Zn2Au3Ba2 [Cmcm, no. 63] was studied in DFT (r2SCAN), where its hyperbolic window width equals 0.00 eV and its average interband dielectric loss factor ε″ over the 800–2500 nm band equals 38.

Ga8Cu [I4/mmm, no. 139] was studied in DFT (r2SCAN), where its hyperbolic window width equals 0.00 eV and its average interband dielectric loss factor ε″ over the 800–2500 nm band equals 124.

Ga5Pt2Sc4 [P2/m, no. 10] was studied in DFT (r2SCAN), where its hyperbolic window width equals 0.00 eV and its average interband dielectric loss factor ε″ over the 800–2500 nm band equals 47.

ordered Mg0.5Zn0.5Pt [P4/mmm, no. 123] was studied in DFT (r2SCAN), where its hyperbolic window width equals 0.00 eV and its average interband dielectric loss factor ε″ over the 800–2500 nm band equals 15.

In4AuIr2 [R-3m, no. 166] was studied in DFT (r2SCAN), where its hyperbolic window width equals 0.00 eV and its average interband dielectric loss factor ε″ over the 800–2500 nm band equals 37.

Bi4Au2Pt [Cmmm, no. 65] was studied in r2SCAN+rVV10, where its hyperbolic window width equals 0.00 eV and its average interband dielectric loss factor ε″ over the 800–2500 nm band equals 37.

Au2Ca3Sb [P-3m1, no. 164] was studied in DFT (r2SCAN), where its hyperbolic window width equals 0.00 eV and its average interband dielectric loss factor ε″ over the 800–2500 nm band equals 25.

Within DFT (r2SCAN), InNi2Ge [P21/m, no. 11] is found to have a hyperbolic window width of 0.00 eV and an average interband dielectric loss factor ε″ over the 800–2500 nm band of 27.

Within DFT (r2SCAN), RuSc2Ca [P4/mmm, no. 123] is found to have a hyperbolic window width of 0.00 eV and an average interband dielectric loss factor ε″ over the 800–2500 nm band of 20.

MnCoAs2 [P-3m1] was studied in DFT (r2SCAN), where its hyperbolic window width equals 0.00 eV and its average interband dielectric loss factor ε″ over the 800–2500 nm band equals 28.

ZnAuMg2Sr [I4mm, no. 107] was studied in DFT (r2SCAN), where its hyperbolic window width equals 0.00 eV and its average interband dielectric loss factor ε″ over the 800–2500 nm band equals 29.

ordered LaMg0.5Zn1.5In2 [P-4m2, no. 115] was studied in DFT (r2SCAN), where its hyperbolic window width equals 0.00 eV and its average interband dielectric loss factor ε″ over the 800–2500 nm band equals 33.